DFT results

[r²SCAN] amorphous InGaZnO4, O atom (bonded to 3 In; 3.44 Å from the defect) at an O vacancy holding one H (charge +1; as H on metal; the missing O was bonded to 3 In and 1 Zn; nearest metals Zn at 1.8 Å, In at 2.1 Å, In at 2.4 Å, In at 2.5 Å and Ga at 3.6 Å) (remark: such values missed their lab check; a learned potential made the glass): quadrupole coupling C_Q of ¹⁷O = 4.97 MHz, field-gradient asymmetry η = 0.44
[HSE06 on r2SCAN geometries] amorphous oxide of In and Ga in the atomic ratio 1:2, O atom (bonded to 1 In and 2 Ga; 3.96 Å from the defect) at an O vacancy holding one H (charge -1; as H on metal; the missing O was bonded to 4 In; nearest metals In at 2.0 Å, In at 2.1 Å, In at 2.2 Å, In at 2.8 Å and Ga at 3.3 Å) (remark: such values missed their lab check; a learned potential made the glass; metals trap two of the electrons, and in HSE06 such forms are almost never as stable as charge +1): quadrupole coupling C_Q of ¹⁷O = 6.17 MHz
[HSE06 on r2SCAN geometries] a-In–Ga–Zn–O with cation ratio In:Ga:Zn = 1:3:2, O atom (bonded to 1 In, 1 Ga and 1 Zn; 3.83 Å from the defect) at interstitial H (charge +1; as a hydroxyl; nearest metals Ga at 2.4 Å, In at 2.7 Å, In at 2.7 Å, Ga at 3.0 Å and Zn at 3.3 Å) (remark: such values missed their lab check; a learned potential made the glass; the sign means little, as η is near 1): quadrupole coupling C_Q of ¹⁷O = -4.57 MHz
[r²SCAN] amorphous oxide of In and Ga in the atomic ratio 1:1, O atom (of a hydroxyl; neighbours In at 2.13 Å (which has 6 O), In at 2.13 Å (5 O); H at 0.982 Å; 0.98 Å from the defect) at interstitial H (charge +1; as a hydroxyl; nearest metals Ga at 2.4 Å, In at 2.7 Å, In at 2.8 Å, Ga at 3.1 Å and Ga at 3.3 Å) (remark: such values missed their lab check; a learned potential made the glass): quadrupole coupling C_Q of ¹⁷O = 6.82 MHz, field-gradient asymmetry η = 0.71
[LAK on r2SCAN geometries] amorphous In-Ga-Zn oxide (In:Ga:Zn = 4:2:3), O atom (bonded to 3 In and 1 Ga; 3.48 Å from the defect) at an O vacancy (charge +2; the missing O was bonded to 3 In; nearest metals In at 2.3 Å, In at 2.4 Å, In at 2.7 Å, Ga at 3.0 Å and Zn at 3.1 Å) (remark: such values missed their lab check; a learned potential made the glass; includes a lasting rearrangement of the glass; the sign means little, as η is near 1): quadrupole coupling C_Q of ¹⁷O = 2.00 MHz
[LAK on r2SCAN geometries] a-In–Ga–Zn–O with cation ratio In:Ga:Zn = 10:1:1, O atom (bonded to 3 In; 3.18 Å from the defect) at an O vacancy holding one H (charge -1; as H on metal; the missing O was bonded to 3 In and 1 Zn; nearest metals In at 1.7 Å, In at 2.0 Å, In at 2.3 Å, In at 3.5 Å and In at 3.9 Å) (remark: such values missed their lab check; a learned potential made the glass; it may ionize in a larger cell; metals trap two of the electrons, and in HSE06 such forms are almost never as stable as charge +1): quadrupole coupling C_Q of ¹⁷O = 4.73 MHz
[LAK on r2SCAN geometries] a-In–Ga–Zn–O with cation ratio In:Ga:Zn = 1:1:2, O atom (bonded to 4 In; 3.65 Å from the defect) at an O vacancy (charge 0; the missing O was bonded to 2 In and 2 Zn; nearest metals Zn at 1.7 Å, In at 1.7 Å, In at 2.3 Å, Zn at 3.0 Å and Ga at 3.5 Å) (remark: such values missed their lab check; a learned potential made the glass; the structure isn't a minimum in HSE06): quadrupole coupling C_Q of ¹⁷O = -2.33 MHz
[r²SCAN] amorphous oxide of In and Zn in the atomic ratio 1:1, O atom (bonded to 1 In and 2 Zn; to 1 In and 3 Zn without the defect; 2.70 Å from the defect) at interstitial H (charge +1; as a hydroxyl; nearest metals Zn at 2.5 Å, Zn at 2.6 Å, Zn at 2.6 Å, Zn at 2.7 Å and Zn at 2.7 Å) (remark: such values missed their lab check; a learned potential made the glass; the structure isn't a minimum in HSE06; includes a lasting rearrangement of the glass): quadrupole coupling C_Q of ¹⁷O = 3.06 MHz, field-gradient asymmetry η = 0.86
[HSE06 on r2SCAN geometries] a-In–Ga–Zn–O with cation ratio In:Ga:Zn = 3:1:2, O atom (neighbours Ga at 1.88 Å (which has 3 O), Zn at 1.96 Å (4 O), In at 2.24 Å (5 O), Zn at 2.31 Å (4 O); 2.24 Å from the defect) at an O vacancy (charge 0; the missing O was bonded to 2 In, 1 Ga and 1 Zn; nearest metals Ga at 1.5 Å, In at 1.9 Å, Zn at 2.0 Å, In at 2.6 Å and Ga at 3.0 Å) (remark: such values missed their lab check; a learned potential made the glass): quadrupole coupling C_Q of ¹⁷O = -3.14 MHz, field-gradient asymmetry η = 0.78
[r²SCAN] am-In₂O₃, O atom (bonded to 3 In; 3.48 Å from the defect) at interstitial H (charge +1; as a hydroxyl; nearest metals In at 2.6 Å, In at 2.6 Å, In at 2.8 Å, In at 2.8 Å and In at 3.5 Å) (remark: such values missed their lab check; a learned potential made the glass): quadrupole coupling C_Q of ¹⁷O = 4.91 MHz, field-gradient asymmetry η = 0.76
[r2SCAN with semicore states] a-In–Ga–Zn–O with cation ratio In:Ga:Zn = 5:1:3, O atom (bonded to 3 In and 1 Ga at 1.88 to 2.23 Å), defect-free quenched configuration #3 (remark: such values missed their lab check; a learned potential made the glass): quadrupole coupling C_Q of ¹⁷O = -2.33 MHz
[r2SCAN with semicore states] amorphous In-Ga-Zn oxide (In:Ga:Zn = 1:1:4), O atom (bonded to 1 In, 1 Ga and 1 Zn at 1.84 to 2.13 Å), defect-free, quenched sample 4 (remark: such values missed their lab check; a learned potential made the glass): quadrupole coupling C_Q of ¹⁷O = 5.22 MHz
[HSE06 on r2SCAN geometries] amorphous In-Ga-Zn oxide (In:Ga:Zn = 5:1:6), O atom (bonded to 3 In and 1 Zn at 1.94 to 2.29 Å), defect-free, quenched sample 1 (remark: such values missed their lab check; a learned potential made the glass): quadrupole coupling C_Q of ¹⁷O = 2.05 MHz
[HSE06 on r2SCAN geometries] a-In–Ga–Zn–O with cation ratio In:Ga:Zn = 2:1:1, O atom (neighbours Zn at 1.91 Å (which has 4 O), Zn at 1.98 Å (4 O), In at 2.20 Å (5 O), In at 2.39 Å (6 O); 2.67 Å from the defect) at an O vacancy (charge +2; the missing O was bonded to 3 In and 1 Zn; nearest metals In at 2.2 Å, In at 2.6 Å, Zn at 2.7 Å, In at 2.7 Å and In at 3.3 Å) (remark: such values missed their lab check; a learned potential made the glass; includes a lasting rearrangement of the glass): quadrupole coupling C_Q of ¹⁷O = 1.07 MHz, field-gradient asymmetry η = 0.73
[r²SCAN] amorphous oxide of In and Zn in the atomic ratio 1:3, O atom (bonded to 4 Zn; 2.70 Å from the defect) at interstitial H (charge -1; as H on metal; nearest metals Zn at 1.7 Å, Zn at 1.7 Å, Zn at 2.9 Å, In at 2.9 Å and Zn at 3.1 Å) (remark: such values missed their lab check; a learned potential made the glass; usually not the lowest form at this charge): quadrupole coupling C_Q of ¹⁷O = 3.39 MHz, field-gradient asymmetry η = 0.45
[LAK on r2SCAN geometries] a-In–Ga–Zn–O with cation ratio In:Ga:Zn = 2:1:2, O atom (bonded to 2 In and 1 Ga at 1.82 to 2.13 Å), defect-free quenched configuration #4 (remark: such values missed their lab check; a learned potential made the glass): quadrupole coupling C_Q of ¹⁷O = 4.70 MHz
[HSE06 on r2SCAN geometries] a-In–Ga–Zn–O with cation ratio In:Ga:Zn = 1:4:1, O atom (bonded to 3 Ga; 3.97 Å from the defect) at interstitial H (charge +1; as a hydroxyl; nearest metals Ga at 2.3 Å, Zn at 2.5 Å, Ga at 2.5 Å, Ga at 2.5 Å and Zn at 2.8 Å) (remark: such values missed their lab check; a learned potential made the glass): quadrupole coupling C_Q of ¹⁷O = -4.12 MHz
[HSE06 on r2SCAN geometries] amorphous In-Ga oxide (In:Ga = 1:5), O atom (bonded to 3 Ga; 2.23 Å from the defect) at an O vacancy holding one H (charge +1; as H on metal; the missing O was bonded to 3 Ga; nearest metals Ga at 2.0 Å, Ga at 2.2 Å, Ga at 2.7 Å, Ga at 3.0 Å and Ga at 3.3 Å) (remark: such values missed their lab check; a learned potential made the glass; includes a lasting rearrangement of the glass): quadrupole coupling C_Q of ¹⁷O = 5.88 MHz
[r²SCAN] a-In–Ga–Zn–O with cation ratio In:Ga:Zn = 3:2:1, O atom (bonded to 1 In, 1 Ga and 2 Zn; 3.61 Å from the defect) at interstitial H (charge -1; as H on metal; nearest metals Zn at 1.8 Å, In at 1.9 Å, Ga at 2.9 Å, Zn at 3.1 Å and In at 3.1 Å) (remark: such values missed their lab check; a learned potential made the glass; usually not the lowest form at this charge): quadrupole coupling C_Q of ¹⁷O = -2.10 MHz, field-gradient asymmetry η = 0.09
[HSE06 on r2SCAN geometries] a-In–Ga–Zn–O with cation ratio In:Ga:Zn = 4:1:1, O atom (bonded to 3 In and 1 Ga; 3.75 Å from the defect) at an O vacancy holding one H (charge -1; as H on metal; the missing O was bonded to 2 In, 1 Ga and 1 Zn; nearest metals Zn at 1.8 Å, In at 1.8 Å, Zn at 2.5 Å, In at 2.7 Å and In at 3.5 Å) (remark: such values missed their lab check; a learned potential made the glass; it may ionize in a larger cell; metals trap two of the electrons, and in HSE06 such forms are almost never as stable as charge +1): quadrupole coupling C_Q of ¹⁷O = -3.56 MHz
[r²SCAN] amorphous oxide of In and Ga in the atomic ratio 3:1, O atom (bonded to 4 In; 3.26 Å from the defect) at interstitial H (charge +1; as a hydroxyl; nearest metals In at 2.6 Å, In at 2.6 Å, Ga at 2.8 Å, In at 2.8 Å and In at 3.2 Å) (remark: such values missed their lab check; a learned potential made the glass; includes a lasting rearrangement of the glass): quadrupole coupling C_Q of ¹⁷O = 2.01 MHz, field-gradient asymmetry η = 0.37
[LAK on r2SCAN geometries] a-In–Ga–Zn–O with cation ratio In:Ga:Zn = 1:3:6, O atom (bonded to 1 In, 1 Ga and 2 Zn; 2.61 Å from the defect) at an O vacancy holding two H (charge 0; as two H on metals; the missing O was bonded to 1 In, 1 Ga and 1 Zn; nearest metals Ga at 2.2 Å, Zn at 2.2 Å, In at 2.3 Å, Zn at 3.3 Å and Zn at 3.5 Å) (remark: such values missed their lab check; a learned potential made the glass): quadrupole coupling C_Q of ¹⁷O = 2.79 MHz
[r²SCAN] am-Ga₂O₃, O atom (bonded to 3 Ga; 3.52 Å from the defect) at an O vacancy (charge +2; the missing O was bonded to 2 Ga; nearest metals Ga at 2.4 Å, Ga at 2.7 Å, Ga at 3.0 Å, Ga at 3.3 Å and Ga at 3.5 Å) (remark: such values missed their lab check; a learned potential made the glass): quadrupole coupling C_Q of ¹⁷O = 5.75 MHz, field-gradient asymmetry η = 0.34
[LAK on r2SCAN geometries] amorphous oxide of Ga and Zn in the atomic ratio 1:2, O atom (bonded to 4 Zn at 1.91 to 2.15 Å), defect-free quenched configuration #2 (remark: such values missed their lab check; a learned potential made the glass): quadrupole coupling C_Q of ¹⁷O = 3.59 MHz